Calculated properties

polar o-phase (Pca21) Hf0.5Zr0.5O2 (011) film with 8 layers of metal ions and vacuum on both sides, polar axis c, Hf and Zr in alternate planes, at -3% biaxial strain, with 1 × (OH⁻ added on the positive face and H⁺ added on the negative face) per 35 Å² cell by HSE06 on r2SCAN+rVV10 geometries (remark: not checked against measurements) => specific surface energy (mean of both faces, relative to the equally strained crystal and free H2O at 0 K) 1.04 J/m2, energy relative to the bulk monoclinic (P21/c) phase without strain and free H2O at 0 K 427.4 meV per cation, bulk energy change from the unstrained monoclinic (P21/c) phase to the parent crystal at the slab's strain 141.5 meV per cation
interstitial molecular H2 in amorphous InGaZnO4, relative to H2 in the gas phase, Fermi level at the CBM, averaged over positions next to voids by HISS (remark: a learned potential made the glass; not checked against measurements) => energy to form the defect with net charge 0 and H2 intact 0.14 eV
SiH3SiHSiH3* dissociation to SiH3SiH* and SiH3* on the silicon-terminated hexagonal MoSi2(10-11) surface by harmonic transition-state theory on rev-vdW-DF2 (remark: this method missed its lab check on barriers; the surface itself rearranges; a lower path, on which other bonds change too, may exist; the barrier may be far too high, as the path may not begin at the reactant's lowest pose) => log10(k_rev/s⁻¹) at 300 °C, per site at unit coverages 1.4
gas-phase reaction MoOBr3 + NH3 → MoOBr2(NH2) + HBr by ωB97M(2)//PBE0-D3(BJ) (remark: not checked against measurements; the barrier from the reactants' complex may be much higher) => ΔH‡ (298 K), one step, relative to separated reactants 54.3 kJ mol⁻¹
F in the Σ = 5 (310) symmetric tilt boundary of fcc Ir, tilt axis [001], substitutional at Ir site, 4.28 solute atoms/nm² by DFT (r2SCAN) (remark: the solute changed the boundary's structure) => minimum F-Ir distance 2.11 Å, Bader charge on the fluorine solute -0.63 e, solute-induced expansion normal to the boundary (relative to the clean boundary) 0.04 Å
formation of AlH3* and N(CH3)3* from AlH3(N(CH3)3)* on the (111)-oriented Rh surface by RPBE//rev-vdW-DF2 (remark: this method puts whole depositions too far uphill) => reaction energy at infinite separation of the adsorbed species 0.73 eV
L12 LaPd3, relaxed using the r2SCAN functional by HSE06 + Boltzmann transport with a constant mean free path (remark: the same calculation in r2SCAN missed its lab check) => weak-field ordinary Hall coefficient at 295 K 1.24 ×10⁻¹⁰ m³/C
Ga(CH5N)(H2O)5³⁺ (aq), octahedral, singlet, ligand bound by 1 amine N; ligand, in any protonation state: methylamine by ωB97M-V/SMD//B3LYP-D4 with 12 explicit outer waters => Σq_IAO(outer H2O) 0.91 e
α-Al2O3, Sb_Al, spin magnetic moments of 1 and 0 μB in charge states +1 and 0, respectively by HISS (remark: one charge is never the lowest (negative U)) => configuration-coordinate difference ΔQ between the q = +1 and q = 0 equilibrium geometries 2.01 amu^½ Å, max. atomic displacement, +1/0 0.14 Å
CH3CH2CH3 adsorbed on Si-terminated ZrSi2(021) (axes c < a < b) by detailed balance with unit sticking on optB88-vdW//rev-vdW-DF2 (remark: the same calculation in rev-vdW-DF2 missed its lab check on binding energies) => log10 k_des (s⁻¹) at 200 °C 11.7, log10 k_des (s⁻¹) at 300 °C 12.2, log10 k_des (s⁻¹) at 400 °C 12.5
polar Pca2₁ phase of Hf0.5Zr0.5O2 with 6.25 cat.% Cr and compensating vacancies on 1.56% of O sites, no applied stress, random alloy modelled by one Hf15Zr15Cr2O63 SQS, single-domain, axis convention: 1 the longest axis, 3 parallel to P on the fluorite-referenced branch by hybrid DFT (HSE06) (remark: not checked against measurements) => e33 -1.47 C/m2, e31 -1.66 C/m2, e32 -1.36 C/m2, e15 -0.29 C/m2, e24 0.50 C/m2
elementary step SiHCl3* + * → SiCl3* + H* on Co(0001) by harmonic transition-state theory on RPBE//rev-vdW-DF2 (remark: the path may rise further; it probably has a faster way to split; only an estimate, as no saddle converged; further bonds break past the saddle) => log10(k_rev/s⁻¹) at 300 °C, per site at unit coverages -5.4, log10 of the probability of reaction per surface impingement from the gas at 300 °C -16.0